DFT results

## LiTa3O8 (P21/c)
G0W0 with spin-orbit coupling results
computed band gap: 5.60 eV

## monoclinic Cu₂CdSiSe₃S (Cm)
HSE results
computed band gap: 1.68 eV